Computed values

crystal & space group & case & functional & remark & result \\
\hline
alpha-Al$_{2}$O$_{3}$ & No. 167 & zinc substituting for aluminum paired with an interstitial copper atom ($\mathrm{Zn_{Al}}$–$\mathrm{Cu_{i}}$), charge +1, spin 1/2, about C1 symmetry, nucleus: O with 3 Al at 1.86 to 2.07 Å, 1 Cu at 1.95 Å and 1 Zn at 2.13 Å, 1.95 Å from the atom with the most spin & PBEsol on HSE06 geometries & - & isotropic ¹⁷O hyperfine coupling a -32.0 MHz; axial ¹⁷O hyperfine coupling b (A∥ = a + 2b) -19.2 MHz; net spin on the atom (in its Voronoi cell) 0.110 electrons \\
a free-standing (111) film of 4 cation layers cut from brookite (Pbca) TiO2 & - & indexed on a 9.2 × 5.4 × 5.1 Å cell, with 4 HF taken up on each face per 74 Å² cell & r2SCAN+rVV10 & not checked against measurements & mean cation Bader charge in cation layer 1 (counted from the surface, mean of both faces) 2.36 e; mean cation Bader charge in cation layer 2 (counted from the surface, mean of both faces) 2.35 e \\